First-principles data

Experiment gives KH2AsO4 (tetragonal, I-42d) a density of 2.867 g/cm³.
Task: estimate the r2SCAN+rVV10 result for KH2AsO4 (Cc).
Answer: density ρ 2.95 g/cm3, ΔE vs. competing phases -28 meV/atom and E_coh 4.01 eV/atom

Task: estimate the r2SCAN result for K2PtTe2 (Immm).
Answer: E_f -0.97 eV/atom

In the lab, Fe2SiO4 (Pnma) shows a density of 4.39 g/cm³ (olivine, 298 K).
Q: What does r2SCAN give for Fe2SiO4 olivine?
A: The density ρ is 4.46 g/cm3, the ΔE vs. competing phases is 105 meV/atom and the E_coh is 5.63 eV/atom.

Q: What does an optimally tuned hybrid (PBE-based, with a spin-orbit correction) give for RbBF4 (P4/n)?
A: The computed Eg^dir − Eg (optimally tuned hybrid) is 0.15 eV.

Task: estimate the r2SCAN result for ZnVO3 (Cmcm) (remark: the magnetic order is undecided).
Answer: highest magnetic moment on any atom 0.72 μ_B, spontaneous magnetization 0.17 T and FM stabilisation energy against the most favourable competing order 0.0 meV per magnetic atom

When FeF2 (P42/mnm) is measured, the cohesive energy is 4.29 eV per atom (heats of formation). When FeF2 (rutile, P42/mnm) is measured, the density is 4.28 g/cm³.
Task: estimate the PBE result for FeF2 (Pbcn).
Answer: density ρ 4.32 g/cm3, ΔE vs. competing phases 47 meV/atom and E_coh 4.31 eV/atom

Task: estimate the HSE06 result for Lu7Ag6F27 (P-6).
Answer: E_f -3.27 eV/atom

Q: What does r2SCAN+rVV10 give for MnScSb2O6 (P-1)?
A: The bulk modulus B is 40 GPa.

Q: What does PBE give for FeBe4Al (F-43m)?
A: The highest magnetic moment on any atom is 0.74 μ_B, the spontaneous magnetization is 0.17 T, the absolute DOS spin polarization at EF is 65 % and the FM stabilisation energy against the most favourable competing order is 10 meV per magnetic atom.

Q: What does r2SCAN give for CsRbK2Te6 (Pm) (no spin)?
A: The computed minimum direct band gap is 0.88 eV.

Task: estimate the r2SCAN+rVV10 result for CsC2N2I3 (Pmmn).
Answer: computed energy band gap 3.64 eV

Q: What does r2SCAN+rVV10 give for Ta4VC5 (I4/m)?
A: The atomic volume is 10.8 Å³ per atom.